Computed values

Ru(10-11): cyclo[C(CHCH2)CHCHCHCH]* → cyclo[C(CHCH)CHCHCHCH]* + H* was studied in RPBE//rev-vdW-DF2 (remark: not checked against measurements), where its reaction energy (each species adsorbed separately) equals -0.22 eV. Within RPBE//rev-vdW-DF2, the surface reaction CH2CHCH2_ads → CH2CHCH_ads + H_ads on NiAl(110), Al/Ni termination (remark: not checked against measurements) is found to have a reaction energy (each species adsorbed separately) of 0.43 eV. Within rev-vdW-DF2, the SiI3OCH(CH3)2(a) → SiI2OCH(CH3)2(a) + I(a) step on the C49-TiSi2(021) slab terminated by Si (bulk cell with a < c < b) (remark: not checked against measurements) is found to have a reaction energy (each species adsorbed separately) of -1.43 eV. Within rev-vdW-DF2, SiHCl3* → SiCl3* + H* on the Si-terminated Mo3Si(110) surface (remark: not checked against measurements) is found to have a reaction energy (each species adsorbed separately) of -0.91 eV. the surface reaction CHCH(O)CHC_ads → CCHCH(C)O_ads + H_ads on single-crystal Ir(111) was studied in r2SCAN+rVV10//rev-vdW-DF2 (remark: not checked against measurements), where its reaction energy (each species adsorbed separately) equals -0.08 eV. Within r2SCAN+rVV10//rev-vdW-DF2, the conversion of adsorbed Ti(NH2)Br2 to adsorbed Ti(HBr)(NH)Br on the N/Ti-terminated TiN(100) surface (remark: this method puts whole depositions too far uphill) is found to have a reaction energy (each species adsorbed separately) of 2.53 eV. the reaction SiH3SiH2SiH2* → SiH3SiH2* + SiH2* on Si-terminated TaSi2(10-12) was studied in RPBE//rev-vdW-DF2 (remark: not checked against measurements), where its reaction energy (each species adsorbed separately) equals -0.49 eV. Within r2SCAN+rVV10//rev-vdW-DF2, dissociation of surface-bound cyclo[CH2CH2CH2CH2CH] into cyclo[CH2CH2CH2CHCH]* and H* on Al3Ti(110) terminated by Al (remark: not checked against measurements) is found to have a reaction energy (each species adsorbed separately) of 0.36 eV. Within rev-vdW-DF2, the reaction Cu(dmap)* → Cu(CH3N(CH3)CH2CH(CH2)O)* + H* on Al-terminated θ-CuAl2(001) (dmap: 1-dimethylamino-2-propoxide) (remark: this method puts whole depositions too far uphill) is found to have a reaction energy (each species adsorbed separately) of 0.19 eV. Within rev-vdW-DF2//r2SCAN+rVV10, the reaction Al (second layer) + Si (top layer) → Al (top layer) + Si (second layer) (direct exchange between the top two layers; the two bonded atoms swap places directly, with no adatom or vacancy to help) on clean Si(001)-(2×1) surface, ε_xx = ε_yy = +1.5% (2.44 nm² cell) (remark: not checked against measurements; a bare dimer is flat rather than buckled in some state; on this stretched face a flat dimer may be lower) is found to have a reaction energy of -0.36 eV and a reaction energy (to the product, at the best site found) of -0.52 eV. Within HSE06-D3(BJ)//r2SCAN+rVV10, the reaction O-H* + O-Mg(C5H5)* → (O)2Mg* + CpH (later ligand exchange; following O-H* + MgCp2 → O-Mg(C5H5)* + CpH; the grafted Mg is bonded to one O and one OH of the surface) on amorphous InGaZnO4 with 6.9 OH per nm² (1.16 nm² cell) (remark: not checked against measurements; one patch of a glass that a learned potential made) is found to have a reaction energy (to the separated products, at the best site found) of 0.83 eV. Within ωB97M-V//r2SCAN+rVV10, the reaction RuCpEt(CO)2 → Ru(C5H5)Et(CO)* + CO (RuCpEt(CO)2 = dicarbonyl(cyclopentadienyl)(ethyl)ruthenium) at a full inhibitor layer of (dimethylamino)trimethylsilane (bound by SiMe3(NMe2) + H* → SiC3H9* + C2H7N; 0.7 per nm²) on methylated a-SiO2 representing SiOCH, with surface densities of 2.8 nm⁻² for Si-CH3 and 1.4 nm⁻² for OH (1.45 nm² cell) (remark: not checked against measurements; one patch of a glass that a learned potential made; the separated products may be too high; the slab may have a lower form) is found to have a reaction energy (from the separated reactants to the separated products) of 1.20 eV.